Simulation summary

amorphous indium gallium zinc oxide with an atomic ratio of In:Ga:Zn = 1:1:2, In atom (with a share of the trapped electrons; neighbours O at 2.22, 2.26 and 2.29 Å; H at 2.09 Å; nearest metal Zn at 2.74 Å; 2.09 Å from the defect) at an O vacancy holding one H (charge -1; as H on metal; the missing O was bonded to 1 In, 1 Ga and 1 Zn; nearest metals Ga at 1.7 Å, In at 2.2 Å, Zn at 2.4 Å, Zn at 3.1 Å and Zn at 3.2 Å) by r2SCAN meta-GGA (remark: a learned potential made the glass; it may ionize in a larger cell; metals trap two of the electrons, and in HSE06 such forms are almost never as stable as charge +1) → number of s electrons gained within the atom's sphere on introducing the defect 0.21
clean (001) face of HfO2 in the monoclinic phase, surface Hf atom (bonded to 5 O, and to F of the adsorbate; 0.9 Å below the adsorbate-free surface's top heavy atom) beside intact adsorbed CHF3, surface coverage 0.95 nm⁻² by HSE06 ΔSCF on r²SCAN+rVV10 geometries (remark: its lab check passed, but had no case like this; the surface is metastable, as it has a lower form; a bond of the surface opens; less sure for a transition metal in a compound) → EB(Hf 4f7/2) − EB(substrate Hf 4f7/2) -0.09 eV
amorphous indium gallium zinc oxide with an atomic ratio of In:Ga:Zn = 3:2:1, O atom (bonded to 2 In and 1 Ga; 3.31 Å from the defect) at an O vacancy holding one H (charge -1; as H on metal; the missing O was bonded to 2 In and 1 Ga; nearest metals Ga at 1.7 Å, In at 1.8 Å, In at 2.2 Å, Ga at 3.1 Å and Ga at 3.4 Å) by LAK on r²SCAN geometries (remark: such values missed their lab check; a learned potential made the glass; it may ionize in a larger cell; metals trap two of the electrons, and in HSE06 such forms are almost never as stable as charge +1) → C_Q(¹⁷O) 5.22 MHz
a shorted capacitor of polar (Pca21) Hf0.5Zr0.5O2 (111) between Rh(111) electrodes, 6 cation planes thick, ordered alloy, fcc Rh strained to fit the film, abrupt single-domain model, polarization counted from cubic fluorite, with 1/2 O added for each outermost cation at its top interface, polarized toward the top interface by LDA on r²SCAN+rVV10 geometries (remark: the same calculation in HSE06 missed its lab check) → electron Schottky barrier height with polarization pointing away from the interface 1.86 eV, n-type SBH (polarization into the interface) 2.43 eV, p-type SBH (polarization away from the interface) 2.12 eV, Schottky barrier for holes ΦBp (P toward the contact) 1.56 eV
amorphous indium gallium zinc oxide with an atomic ratio of In:Ga:Zn = 1:3:2, O atom (neighbours Zn at 1.93 Å (which has 4 O), Zn at 1.96 Å (4 O), Ga at 2.00 Å (5 O), Ga at 2.08 Å (5 O); 2.51 Å from the defect) at interstitial H (charge -1; as H on metal; nearest metals Ga at 1.6 Å, Zn at 2.3 Å, Zn at 2.4 Å, Ga at 2.7 Å and Zn at 3.1 Å) by r²SCAN ΔSCF (remark: not checked against measurements; a learned potential made the glass; usually not the lowest form at this charge; without the cell's charged background, about 0.2 eV higher per unit of positive charge) → core-electron binding energy shift ΔCEBE of O 1s from the O mean in the defect-free film -0.38 eV
the reaction SiH2SiH2* → 2 SiH2* on Co/Si-terminated CoSi2(110) by rev-vdW-DF2 (remark: the saddle has no imaginary mode on a rigid slab; the barrier may be far too high, as the path may not begin at the reactant's lowest pose) → Si–Si distance at the transition state (breaking bond) 3.99 angstrom, net atomic Bader charges summed over the adsorbate in the transition state 0.12 e, ΔZPE‡ (forward) 0.00 eV
orthorhombic zirconium disilicide (ZrSi2) in Cmcm, #63, S_i diffusion, resting configuration: S substituting for Si, displaced Si atom pushed off its site, minimum-diffusivity direction [010] by PBEsol + harmonic transition-state theory on rescaled r²SCAN geometries and vibrations (remark: not checked against measurements; one saddle of the network is mostly a move of host atoms, with an assumed prefactor; most of the impurity would be trapped at vacancies, so a measured diffusivity would be lower) → log₁₀ D (D in m²/s) at 100 °C -37.2, log₁₀ D (D in m²/s) at 400 °C -23.6, log₁₀ D (D in m²/s) at 800 °C -17.4, diffusion Ea (local Arrhenius slope, 400 °C) 2.24 eV, log₁₀[D₀/(m² s⁻¹)] at 400 °C -6.9
non-crystalline Nb2O5, reaction Nb-O + HBr → Nb-Br + H-O of one molecule with one Nb-O bond, lowest among the bonds of this kind examined by rev-vdW-DF2 on r²SCAN+rVV10 geometries (remark: the same calculation in r2SCAN+rVV10 missed its lab check on reaction energies; a learned potential made the glass; the search is unsure in glasses with a metal; the attacked bond doesn't fully break) → E(product) − E(empty glass) − E(free molecule) -0.98 eV